freestanding (-201)-oriented film of θ-phase Al2O3 (C2/m, 6 cation layers thick), indexed on a 11.8 × 2.9 × 5.6 Å cell, bare by r2SCAN+rVV10 (remark: the same calculation in HSE06 missed its lab check; the k-mesh can miss a band edge) → ionisation potential from the bulk valence band maximum averaged over the two faces 8.26 eV
amorphous TiO2 with 4.1 OH per nm², carrying the product of O-H* + MoF6 → O-MoF5* + HF (with that O pulled off the surface in the product's settled form), reaction MoOF5* + H2 → MoHF5(OH)*, 1.46 nm² cell by optB88-vdW//r2SCAN+rVV10 (remark: not checked against measurements; one patch of a glass that a learned potential made; the precursor's own reaction is doubtful; the reference surface relaxed to a lower form) → ΔE‡ (from the adsorbed state) 2.28 eV, apparent barrier (transition state vs. separated reactants) 2.25 eV, reaction energy with the products still adsorbed and the surface annealed, referenced to the separated reactants 1.06 eV
one Hf atom replacing one Si atom 4.1 Å under the Si-terminated (10-12) face of NbSi2 by r2SCAN+rVV10 on rescaled rev-vdW-DF2 geometries (remark: the same calculation in rev-vdW-DF2 missed its lab check on pure metals) → reaction energy ΔE for host + Hf(s) → Hf-substituted host + Si(s) 1.48 eV
AlN(0001) with 3/4 ML NH2 and 1/4 ML NH3 on the top-layer Al atoms, reaction BuPO3H2 → PC4H10O3* + H* (BuPO3H2 = butylphosphonic acid), 1.00 nm² cell by ωB97M-V//r2SCAN+rVV10 (remark: not checked against measurements; the polar slab has an unscreened field) → reaction energy before product desorption, relative to the separated reactants -1.51 eV
a-In–Ga–Zn–O with cation ratio In:Ga:Zn = 4:1:1, O atom (bonded to 4 In; 3.41 Å from the defect) at an O vacancy (charge +2; the missing O was bonded to 4 In; nearest metals In at 2.3 Å, In at 2.3 Å, In at 2.5 Å, In at 2.6 Å and Ga at 3.7 Å) by LAK on r2SCAN geometries (remark: such values missed their lab check; a learned potential made the glass) → oxygen-17 quadrupolar coupling C_Q -2.35 MHz
SiN adsorbed on the Al/Ni-terminated NiAl(110) surface by rev-vdW-DF2 → nearest-neighbour N_ads–Al_surf distance 1.93 angstrom, nearest-neighbour N_ads–Ni_surf distance 2.01 angstrom, nearest-neighbour Si_ads–Ni_surf distance 2.37 angstrom, nearest-neighbour Si_ads–Al_surf distance 2.65 angstrom, d_N–Si of the adsorbed species 1.75 angstrom
amorphous-phase InGaZnO4, Zn atom (neighbours O at 1.92, 1.92, 2.09 and 2.32 Å; nearest metal Zn at 2.83 Å; 2.21 Å from the defect) at an O vacancy (charge +1; the missing O was bonded to 1 In, 1 Ga and 2 Zn; nearest metals Ga at 1.9 Å, Zn at 2.2 Å, Zn at 2.3 Å, In at 2.4 Å and Zn at 3.3 Å) by r²SCAN (remark: a learned potential made the glass; it may ionize in a larger cell; this form is never the stable one in HSE06) → site-projected s spin magnetisation (PAW sphere) 0.007 electrons, atomic p spin population (PAW sphere) 0.012 electrons, spin-up minus spin-down d occupation in the atom's PAW sphere 0.014 electrons
amorphous HfO2 surface with an OH density of 6.7 nm⁻², reaction OH* + HCOOH → O2CH* + H2O, 1.19 nm² cell, gas at 10 Pa by transition-state theory on HSE06-D3(BJ)//r2SCAN+rVV10 (remark: not checked against measurements; an upper limit; one patch of a glass that a learned potential made) → Arrhenius activation energy for desorption of the gaseous product at 250 °C 0.94 eV, log10(k_des/s⁻¹) of the gaseous product at 250 °C 7.9
nitrogen on the oxygen site with added hydrogen near the interface of a-HfO2 on a-InGa3Zn2O8, 6.4 Å into the amorphous InGa3Zn2O8 from interface 1 by HSE (remark: one site in one model; shallow levels aren't counted; the passivant doesn't stay bonded at the defect; includes a wider rearrangement of the stack; its depth differs with its charge) → stable charge state at the VBM of amorphous InGa3Zn2O8 2 e, stable defect charge for the Fermi level at the bottom of the conduction band of amorphous InGa3Zn2O8 0.00 e
intermediate in the aqueous cleavage of the Hf-O bond of Hf(OH)3-OAl(OH)2(H2O) (a cluster model of doped or mixed HfO2) by HCl, 3 further explicit waters, etchant at 1 mol/L, its parts already together, a path on which the metal first binds the new group; at this point: with the bond whole and a new group other than water on the metal by B3LYP-D4/C-PCM → hafnium–oxygen separation along the bond to the leaving group 2.188 angstrom, new-bond length d(Hf–Cl) 2.504 angstrom, angle between the newly formed bond and the leaving-group bond 163 °
ordered Hf0.5Zr0.5O2 (space group No. 2), W on the Zr site, an ordered alloy by DD-RSH-CAM → upper limit of the stable charge-state range 2 e
an extra Na atom in hydrogenated amorphous carbon (a-C:H) with 36% H, charge 0, mean over cells by PBEsol on r2SCAN geometries (remark: not checked against measurements; the glass is a bond-switching model; charge or spin leaves the guest in some cells) → barrier to diffuse 10 Å from its lowest-energy site 1.11 eV
antiferrodistortive TiSrO3, Cu on the Ti site, charge -2, spin 1/2, about C1 symmetry, nucleus: O with 1 Ti at 1.82 Å, 1 Cu at 2.06 Å and 4 Sr at 2.56 to 2.91 Å, 2.06 Å from the atom with the most spin by DD-PBE0 on HSE06 geometries (remark: some of the distortion may be the host's own) → isotropic ¹⁷O hyperfine constant A_iso -22.3 MHz, electron–nuclear dipolar coupling constant T for ¹⁷O (A∥ = A_iso + 2T) -5.76 MHz, ¹⁷O NQCC -1.27 MHz, spin density integrated over the atom's Voronoi cell 0.029 electrons
gaseous SeO2Br2, name: dibromodioxoselenium by ωB97M-V//ωB97X-D3(BJ) (remark: not checked against measurements; unsure, as CCSD(T) disagrees) → E(neutral) − E(anion) at the anion's equilibrium geometry 4.79 eV
the reaction MoI2* + H* → MoI* + HI* on Mo(110) by harmonic transition-state theory on r2SCAN+rVV10//rev-vdW-DF2 (remark: the same calculation in rev-vdW-DF2 missed its lab check on barriers; a bond is so stretched that an adsorbate may be little more than its pieces; no saddle, and the path may rise further) → log10 of the forward reaction rate per site in s⁻¹ at unit coverages and 200 °C -13.9, log10 of the forward reaction rate per site in s⁻¹ at unit coverages and 300 °C -9.0, log10 of the forward reaction rate per site in s⁻¹ at unit coverages and 400 °C -5.6
initially bare W(110), after adsorbing 4.7 F per nm², reaction HF(g) → F(surface) + 1/2 H2(g), 0.85 nm² cell by RPBE//r2SCAN+rVV10 (remark: r2SCAN+rVV10 missed its lab check) → mean reaction energy between zero coverage and this coverage -0.80 eV
MgO, Zn on the Mg site, neutral by r²SCAN → Zn off-site displacement Δr 0.00 angstrom
gaseous TiF, name: titanium monofluoride by B2GP-PLYP-D3(BJ)//ωB97X-D3(BJ) (remark: not checked against measurements) → ionization energy (adiabatic) 6.89 eV, VEA 0.88 eV, AEA 0.91 eV, E(neutral) − E(anion) at the anion's equilibrium geometry 0.93 eV
amorphous SiO2 with 4.1 OH per nm², reaction [C2H3O2]* + Hf(OiPr)4 → OiPr* + [C2H3O2]Hf(OiPr)3 (Hf(OiPr)4 = tetraisopropoxohafnium) at a full inhibitor layer of acetic acid (bound by AcOH + OH* → C2H3O2* + H2O; 3.4 per nm²), 1.45 nm² cell by ωB97M-V//r2SCAN+rVV10 (remark: not checked against measurements; an unconfirmed saddle; one patch of a glass that a learned potential made; the slab has a lower form) → apparent barrier (transition state vs. separated reactants) -1.12 eV, ΔE‡ (from the adsorbed state) 0.74 eV
wurtzite GaN with Ca on 6.25% of the cation sites and compensating vacancies on 2.08% of the N sites, stress-free, one quasi-random Ga45Ca3N47 cell, single domain by DFT-LDA (remark: the same calculation in r2SCAN+rVV10 missed its lab check) → piezoelectric charge coefficient (d33) 4.5 pm/V, piezoelectric charge coefficient (d31) -2.0 pm/V, piezoelectric charge coefficient (d15) -4.0 pm/V, piezoelectric strain coefficient d33,f of a laterally clamped film, along c 3.31 pm/V
gas-phase reaction HfEtCl3 → HfCl3 + Et by a collision-limit estimate on r2SCAN-D4//PBE0-D3(BJ) (remark: not checked against measurements) → upper limit of log10 k∞ (k∞ in s⁻¹) at 200 °C -12.2, upper limit of log10 k∞ (k∞ in s⁻¹) at 300 °C -6.8, upper limit of log10 k∞ (k∞ in s⁻¹) at 400 °C -3.0
the gas-phase dissociative ionization e⁻ + SiF3(SMe) → SiF2(SMe) + F⁺ + 2 e⁻ by B2GP-PLYP-D3(BJ)//ωB97X-D3(BJ) (remark: not checked against measurements) → minimum energy thermochemically required for the reaction at 0 K 24.16 eV
MoSi2 (C11b), (112)[1-10] symmetric tilt GB, Ti on Mo site, substituting on the most open Mo site, one solute atom per 0.82 nm² by r²SCAN (remark: not checked against measurements) → energy change on moving the solute from a substitutional site in bulk MoSi2 to the segregation site -0.97 eV
aqueous cleavage of the Si-Si bond of SiH2(OH)-SiH2CH3 (a cluster model of carbon-doped silicon) by OH⁻, 3 further explicit waters, etchant at 1 mol/L, an alternative to the lowest path found, associative path by PBE0-D3(BJ)/SMD//B3LYP-D4 (remark: this method missed its lab check) → activation free energy at 25 °C (largest rise from the reactants or any earlier minimum) 67.8 kJ mol⁻¹
Ag (space group No. 225), H interstitial defect, under 1 bar of H2, if no compound forms by r2SCAN+rVV10 on rescaled r2SCAN geometries → base-10 logarithm of the solid solubility of hydrogen at 100 °C in atoms per matrix atom -10.9, base-10 logarithm of the solid solubility of hydrogen at 400 °C in atoms per matrix atom -7.2, base-10 logarithm of the solid solubility of hydrogen at 800 °C in atoms per matrix atom -5.4
an isolated pair of neutral Ru and Xe atoms, lowest electronic state found, classical scattering by the repulsive part of the potential, by centre-of-mass energy by scalar-relativistic CCSD(T) (remark: not checked against measurements) → transport cross section at 100 eV 5.50 Å², transport cross section at 300 eV 3.56 Å²
polar orthorhombic (Pca21) Hf0.5Zr0.5O2 with Ga on 6.25% of the cation sites, Sc on 6.25% of the cation sites and compensating vacancies on 3.12% of the O sites, stress-free, one quasi-random Hf14Zr14Ga2Sc2O62 cell, uniform polarization reversal through the tetragonal structure by r2SCAN+rVV10 (remark: this method missed its lab check; a more distorted form of the stress-free polar phase is lower; includes an atom's hop to another site; real films switch at far lower fields) → ideal coercive field from the steepest point of the switching energy profile, forward 14.4 MV/cm, intrinsic Ec from the steepest slope of the path (backward) 11.4 MV/cm
the aqueous cleavage of the Si-N bond of Si(OSiH3)2(NH2)-NHSiH3 (a cluster model of silicon oxynitride) by F⁻, 3 further explicit waters, etchant at 1 mol/L, associative path by PBE0-D3(BJ)/SMD//B3LYP-D4 (remark: this method missed its lab check) → ΔGRC relative to isolated reactants (T = 25 °C) 28.7 kJ mol⁻¹, relative Gibbs energy of TS1 (Si-F formation, 25 °C, separated reactants taken as zero) 46.2 kJ mol⁻¹, free energy of intermediate 1 (adduct) at 25 °C with respect to the separated reactants 31.1 kJ mol⁻¹, TS2 free energy referenced to the free reactants (H-transfer step, T = 25 °C) 46.7 kJ mol⁻¹, ΔG of the second intermediate vs. separated reactants (adduct, 25 °C) 42.6 kJ mol⁻¹, ΔG(TS3) vs. separated reactants (Si–O formation, H transfer, 25 °C) 88.0 kJ mol⁻¹
vitreous Y2O3, one H2O molecule, at one cell's lowest site, centred 2.17 Å from the nearest atom of the undisturbed glass, closest contact H to O 1.32 Å by PBE0-D3(BJ) on r2SCAN+rVV10 geometries (remark: not checked against measurements; a learned potential made the glass; for the intact gas, which may also react with the glass) → binding energy of the dissolved species in the host (free gas as zero, negative if bound) 0.37 eV
SiF adsorbed on Co/Si-terminated CoSi(100), 1.17 nm² cell by rev-vdW-DF2 (remark: not checked against measurements; lies above a mixture of thinner and denser layers in rev-vdW-DF2) → coverage-dependent average formation energy per adsorbate, θ = 13.7 nm⁻², relative to HF, SiH4 and H2 in the gas phase -1.38 eV
amorphous-phase In2O3, In atom (neighbours O at 2.12, 2.18, 2.21 and 2.21 Å; H at 1.80 Å; nearest metal In at 3.26 Å; 1.8 Å from the defect) at an O vacancy holding one H (charge 0; as H on metal; the missing O was bonded to 3 In; nearest metals In at 2.1 Å, In at 2.5 Å, In at 2.5 Å, In at 3.3 Å and In at 3.6 Å) by LAK on r2SCAN geometries (remark: not checked against measurements; a learned potential made the glass; it may ionize in a larger cell; the isotropic part lacks core polarization; this form is never the stable one in HSE06) → ¹¹⁵In hyperfine tensor average (Axx + Ayy + Azz)/3 412 MHz, principal hyperfine parameter Aii of ¹¹⁵In (smallest in magnitude) 394 MHz, ¹¹⁵In hyperfine interaction along the principal axis of second-strongest coupling 394 MHz, ¹¹⁵In hyperfine coupling tensor principal component (largest in magnitude) 447 MHz
fluorine-on-oxygen substitutional defect in amorphous indium-gallium-zinc oxide (In:Ga:Zn molar ratio of 2:1:1), at an O site originally bonded to Zn at 1.91 Å, Zn at 1.95 Å, In at 2.18 Å, In at 2.28 Å by r²SCAN (remark: a learned potential made the glass; not checked against measurements; one site in one model; in a larger cell the conduction band may take its electrons; includes a lasting rearrangement of the glass) → E_CBM - E(-/+) -1.25 eV